HSE06 run on BaMo₃Te₃, (0001) thin film, thickness of about 11 Å, with substitution of the outermost Ba by Ca finished: work function = 3.47 eV